First-principles data

[r2SCAN meta-GGA] Co1 P1 Ti1 (Pnma, orthorhombic): photon-energy span of the hyperbolic band = 0.00 eV, chroma in the L*a*b* color space = 2, CIELAB lightness = 77, CIE a* = 2, b* component in CIE L*a*b* color space = -1, solar absorptivity of a planar surface = 44 %
[r2SCAN meta-GGA] Ca1 F6 Si1 (R3m, rhombohedral): net magnetic moment μ = 0.00 μB/atom
[HSE06 hybrid DFT] As1 Hg1 O3 (P-31m, trigonal): electronic contribution to the dielectric constant = 3.87, lowest optical phonon frequency at Γ = 29 cm^-1, max. Gamma-point phonon frequency (incl. LO/TO splitting) = 782 cm^-1
[r2SCAN meta-GGA] Al1 Li4 Mg2 Si1 (P3m1, trigonal): mean atomic volume = 18.4 Å³/atom
[the Bethe-Salpeter equation (on r²SCAN's bands)] Cl4 Cs1 In1 Zn1 (Pnma, orthorhombic): S1 exciton binding energy (BSE) = 0.886 eV, first bright exciton energy above S1 = 252 meV, splitting between the lowest singlet and the first non-dark singlet = 252 meV, first bright exciton's total oscillator strength = 2.46 per nm³, oscillator strength of the first bright exciton along its strongest polarization direction = 7.4 per nm³, singlet–triplet exchange splitting of the lowest exciton = 1126.5 meV
[r²SCAN+rVV10] Bi3 Cl2 Na1 O4 (Amm2, orthorhombic): static εr = 21.5
[GGA-PBE] ordered YHg0.5Zn1.5 (P6/mmm, hexagonal): heat of formation = -0.43 eV/atom
[r²SCAN, from the optical spectrum] AgTeS (P213): conduction-electron plasma energy = 3.50 eV
[r2SCAN meta-GGA] Be1 Si1 Th1 (P-6m2, hexagonal): electrical resistivity of a square nanowire 8 nm wide at room temperature (r2SCAN) = 45.8 μΩ-cm
[r2SCAN meta-GGA] In2 Se4 Zn1 (Amm2, orthorhombic): highest hole effective mass in any crystal direction = 4.80 mₑ, valence-band DOS effective mass = 1.14 mₑ, energy separation to the next band at the valence band maximum = 0.89 eV, closest approach in energy of the top valence band to the next lower band around the VBM = 0.78 eV
[HSE06 hybrid DFT] elpasolite Rb2NaInF6: theoretical band-gap energy = 7.87 eV
[r2SCAN meta-GGA] C1 Cr2 N3 Ti2 (Imm2, orthorhombic): heat of formation = -1.15 eV/atom
[GGA-PBEsol] Cl1 H6 Na5 Pt2 (I-4m2, tetragonal): theoretical band-gap energy = 0.00 eV
[r2SCAN meta-GGA] S2 Se1 Ti2 (C2/m, monoclinic): mean atomic volume = 18.6 Å³/atom
[r²SCAN+rVV10] KCaF3 fluoroperovskite (Pm-3m, cubic): density = 2.66 g cm⁻³, ΔE vs. competing phases = 41 meV per atom, crystal binding energy relative to isolated atoms = 4.88 eV/atom [experimental value: KCaF3 (Pnma): density = 2.67 g/cm³ (single crystal, laser host, lightly Yb-doped)]
[the Bethe-Salpeter equation (on r²SCAN's bands)] ordered Na0.5Li0.5O (P6_3/mmc, hexagonal), gap: G0W0: S1 exciton binding energy (BSE) = 2.024 eV, first bright exciton energy above S1 = 0.000 meV, splitting between the lowest singlet and the first non-dark singlet = 0.000 meV, first bright exciton's total oscillator strength = 0.15 per nm³, oscillator strength of the first bright exciton along its strongest polarization direction = 0.2 per nm³, singlet–triplet exchange splitting of the lowest exciton = 1064.1 meV